When vanadium (V, which isn't a vacancy) on Hf's site in monoclinic HfO2 in P21/c (charge +1) is calculated with r²SCAN, the average partial charge from Bader analysis of 3 hafnium atoms 3.5 Å away from the defect center is 2.65 e, the q$_{Bader}$(Hf) for one atom 3.6 Å from the defect center is 2.65 e, the q$_{Bader}$(O) for one atom 3.7 Å from the defect center is -1.29 e, the q$_{Bader}$(Hf) for one atom 3.8 Å from the defect center is 2.65 e, the q$_{Bader}$(Hf) for one atom 3.9 Å from the defect center is 2.66 e and the q$_{Bader}$(O) for one atom 4.3 Å from the defect center is -1.35 e.